the reaction CH3C(O)2CHC(CH)O* + O* → CH3C(O)2CHC(C)O* + OH* on Mo(110) by harmonic transition-state theory on r²SCAN+rVV10//rev-vdW-DF2 (remark: the same calculation in rev-vdW-DF2 missed its lab check on barriers) -> 200 °C forward rate constant per site at unit coverages, log10(k/s⁻¹) -0.4, 300 °C forward rate constant per site at unit coverages, log10(k/s⁻¹) 1.9, 400 °C forward rate constant per site at unit coverages, log10(k/s⁻¹) 3.6, log10 of the reverse rate constant in s⁻¹ at 300 °C, per site at unit coverages 8.9